Computed values

We ran r²SCAN on TaCuGa (space group Cmcm) and found that its enthalpy of formation is -0.26 eV atom⁻¹.